DFT results

polar Pca2₁ Hf0.5Zr0.5O2 containing Y on 6.25% of cation sites together with compensating O-site vacancies on 1.56% of O sites, (001) thin film, in-plane biaxial strain -1%, one Hf15Zr15Y2O63 quasirandom supercell, homogeneous ferroelectric switching along the Pbcm path in which O²⁻ penetrates the cation planes by DFT-PBEsol (remark: not checked against measurements) -> polarization switching barrier 148.4 meV per formula unit, relative energy of the reversed state (initial state = 0, dopants not redistributed) 2.9 meV per formula unit, Ps along c (ΔP/2) 66.2 μC cm⁻²
polar orthorhombic (Pca21) HfO2, biaxial strain -3% in the (111) film plane, domain-wall-free switching along the path that swaps polar and spacer layers by DFT-PBEsol (remark: not checked against measurements) -> polarization switching barrier 42.6 meV per formula unit, Ps along c (ΔP/2) 60.0 μC cm⁻²
polar orthorhombic (Pca21) Hf0.5Zr0.5O2 with Ce on 12.5% of the cation sites, stress-free, one quasi-random Hf14Zr14Ce4O64 cell, uniform polarization reversal with oxygen crossing the cation planes, through Pbcm by DFT-r2SCAN (remark: not checked against measurements) -> polarization switching barrier 157.0 meV per formula unit, relative energy of the reversed state (initial state = 0, dopants not redistributed) 0.1 meV per formula unit, Ps along c (ΔP/2) 72.1 μC cm⁻²
wurtzite GaN with B on 16.7% of the cation sites, (0001) film at -2% biaxial strain, one quasi-random Ga40B8N48 cell, uniform polarization reversal through the layered hexagonal structure by HSE06 on r2SCAN+rVV10 geometries (remark: not checked against measurements) -> polarization switching barrier 429.4 meV per formula unit
polar orthorhombic (space group No. 29) ZrO2 co-substituted with Al (3.12% of cation sites) and Sc (3.12% of cation sites) plus compensating O-site vacancies (1.56% of O sites), cell relaxed to zero stress, single Zr30AlScO63 SQS, all units switched together through Pbcm, oxygen penetrating the cation planes by DFT-PBEsol (remark: not checked against measurements) -> polarization switching barrier 119.9 meV per formula unit, relative energy of the reversed state (initial state = 0, dopants not redistributed) 2.3 meV per formula unit, Ps along c (ΔP/2) 67.6 μC cm⁻²
polar Pca2₁ Hf0.5Zr0.5O2 containing La on 6.25% of cation sites together with compensating O-site vacancies on 1.56% of O sites, (001) layer under equibiaxial strain of +2%, one Hf15Zr15La2O63 special quasi-random cell, domain-wall-free polarization reversal through the tetragonal phase by HSE06 on r2SCAN+rVV10 geometries (remark: not checked against measurements; the tetragonal structure is no minimum here, so the path may pass by others) -> polarization switching barrier 53.1 meV per formula unit
wurtzite GaN alloyed with Sc at 50% of the cation sites, ε = 0% (biaxial), (0001) film, Ga24Sc24N48 SQS supercell, collective wurtzite-to-wurtzite inversion via the layered-hexagonal geometry by DFT-r2SCAN (remark: not checked against measurements) -> polarization switching barrier 188.7 meV per formula unit, relative energy of the reversed state (initial state = 0, dopants not redistributed) 1.7 meV per formula unit
polar Pca2₁ Hf0.5Zr0.5O2 containing Gd on 6.25% of cation sites together with compensating O-site vacancies on 1.56% of O sites, (001) film, εxx = εyy = 0%, single SQS cell (Hf15Zr15Gd2O63), lowest unconstrained switching pathway found, 32 f.u. switched by DFT-r2SCAN (remark: not checked against measurements; the path passes a structure below both polar states) -> polarization switching barrier 33.2 meV per formula unit
polar Pca2₁ Hf0.5Zr0.5O2 containing Ga on 6.25% of cation sites together with compensating O-site vacancies on 1.56% of O sites, (001) film, εxx = εyy = -1%, single SQS cell (Hf15Zr15Ga2O63), lowest unconstrained switching pathway found, 32 f.u. switched by r2SCAN+rVV10 (remark: not checked against measurements) -> polarization switching barrier 31.7 meV per formula unit
polar Pca2₁ ZrO2 containing Sc on 6.25% of cation sites together with compensating O-site vacancies on 1.56% of O sites, at zero stress, one Zr30Sc2O63 SQS realization, spatially uniform switching, roles of polar and spacer layers exchanged by r2SCAN+rVV10 (remark: not checked against measurements) -> polarization switching barrier 35.7 meV per formula unit, relative energy of the reversed state (initial state = 0, dopants not redistributed) 13.1 meV per formula unit, Ps along c (ΔP/2) 49.2 μC cm⁻²
polar orthorhombic (Pca21) HfO2 with La on 3.12% of the cation sites and Nb on 3.12% of the cation sites, zero stress, single Hf30LaNbO64 SQS, homogeneous polarization switching via the tetragonal phase by HSE06 on r2SCAN+rVV10 geometries (remark: not checked against measurements) -> polarization switching barrier 65.2 meV per formula unit
polar orthorhombic (Pca21) ZrO2 with Ti on 3.12% of the cation sites, cell relaxed to zero stress, single Zr31TiO64 SQS, all units switched together through Pbcm, oxygen penetrating the cation planes by r2SCAN+rVV10 (remark: not checked against measurements) -> polarization switching barrier 122.9 meV per formula unit, relative energy of the reversed state (initial state = 0, dopants not redistributed) 0.1 meV per formula unit, Ps along c (ΔP/2) 67.3 μC cm⁻²
wurtzite GaN with La on 8.33% of the cation sites, (0001) film at -1% biaxial strain, one quasi-random Ga44La4N48 cell, uniform polarization reversal through the layered hexagonal structure by DFT-PBEsol (remark: not checked against measurements) -> polarization switching barrier 508.0 meV per formula unit, relative energy of the reversed state (initial state = 0, dopants not redistributed) 1.0 meV per formula unit, Ps along c (ΔP/2) 130.2 μC cm⁻²
polar orthorhombic (Pca21) HfO2 with Be on 3.12% of the cation sites and compensating vacancies on 1.56% of the O sites, stress-free, one quasi-random Hf31BeO63 cell, uniform polarization reversal with oxygen crossing the cation planes, through Pbcm by DFT-r2SCAN (remark: not checked against measurements) -> polarization switching barrier 184.3 meV per formula unit, relative energy of the reversed state (initial state = 0, dopants not redistributed) 15.7 meV per formula unit, Ps along c (ΔP/2) 71.5 μC cm⁻²
polar Pca2₁ ZrO2 containing Mg on 3.12% of cation sites together with compensating O-site vacancies on 1.56% of O sites, (001) thin film, in-plane biaxial strain -2%, one Zr31MgO63 quasirandom supercell, homogeneous ferroelectric switching along the Pbcm path in which O²⁻ penetrates the cation planes by DFT-r2SCAN (remark: not checked against measurements) -> polarization switching barrier 125.1 meV per formula unit, relative energy of the reversed state (initial state = 0, dopants not redistributed) 0.0 meV per formula unit, Ps along c (ΔP/2) 64.7 μC cm⁻²
GaN (wurtzite), Zn content 12.5% and Hf content 12.5% of cation sites, zero stress, one Ga36Zn6Hf6N48 SQS supercell, coherent switching path through the planar layered-hexagonal structure by HSE06 on r2SCAN+rVV10 geometries (remark: not checked against measurements) -> polarization switching barrier 314.0 meV per formula unit